DFT results

crystal, space group, method, median optical transition energy [eV]
Na2LiBiO4, "Fmmm, orthorhombic", r2SCAN, 6.045
Y4N2STeSe, "Cm, monoclinic", HSE06, 6.041
cotunnite HfO2, Pnma, PBEsol, 8.774
Si4AsN3O2, P1, TM, 7.673